Calculated properties

PET-MAD-S 1.6 (machine-learned potential) predicts that cubic CoSe2 [Pa-3] (+2% uniaxial strain along [111], other dimensions held) has a strain energy of 3.410 meV atom⁻¹ and a tension-positive uniaxial stress of 3.282 GPa.

PET-OMAD-S (machine-learned potential) gives TiAl3-type TaGa3 (-1% (001) biaxial strain) a strain energy of 3.147 meV atom⁻¹ and an average in-plane normal stress (+ tensile, − compressive) of -3.264 GPa.

r2SCAN+D3(BJ) gives MgSnO2 [Imma] (under uniaxial strain of -2.4% in the [010] direction) a strain energy of 6.703 meV atom⁻¹ and a tension-positive uniaxial stress of -5.478 GPa.

PET-OMat-S (machine-learned potential) predicts that ordered Hf0.5Zr0.5O2 [Pc] (-1% (001) biaxial strain) has a strain energy of 2.998 meV atom⁻¹ and an average in-plane normal stress (+ tensile, − compressive) of -4.208 GPa.

PET-OMat-S (machine-learned potential) predicts that Hf4C3N [R-3m] (under biaxial strain of +2.4% in the (11-20) plane, other dimensions fixed) has a strain energy of 24.84 meV atom⁻¹ and an average in-plane normal stress (+ tensile, − compressive) of 12.70 GPa.

DFT-PBE gives SrCaTi2O6 [Cmmm] (+2% biaxial strain in the (001) plane, other dimensions held) a strain energy of 9.931 meV atom⁻¹ and an average in-plane normal stress (+ tensile, − compressive) of 6.787 GPa.

DFT-PBE predicts that Al4PAs3 [Amm2] (+2.25% biaxial strain in the (001) plane, other dimensions held) has a strain energy of 10.88 meV atom⁻¹ and an average in-plane normal stress (+ tensile, − compressive) of 3.285 GPa.

PET-OMat-S (machine-learned potential) gives Co4Ag [C2] (+4.5% shear strain between [100] and [010]) a strain energy of 4.544 meV atom⁻¹ and a shear stress of 2.590 GPa.

PET-OMAD-S (machine-learned potential) predicts that NbSiC2 [P3m1] (-2% (0001) biaxial strain) has a strain energy of 11.07 meV atom⁻¹ and an average in-plane normal stress (+ tensile, − compressive) of -7.349 GPa.

PET-OMAD-S (machine-learned potential) predicts that Al4P2AsSb [Cm] (+3% uniaxial strain along [010]) has a strain energy of 5.257 meV atom⁻¹ and a tension-positive uniaxial stress of 2.488 GPa.

DFT-r2SCAN predicts that ZrSiC2 [R3m] (under uniaxial strain of +0.75% in the [0001] direction) has a strain energy of 0.759 meV atom⁻¹ and a tension-positive uniaxial stress of 2.415 GPa.

PET-MAD-S 1.6 (machine-learned potential) gives ThCr2Si2-type BaPd2As2 (+2.4% (001) biaxial strain) a strain energy of 8.564 meV atom⁻¹ and an average in-plane normal stress (+ tensile, − compressive) of 2.623 GPa.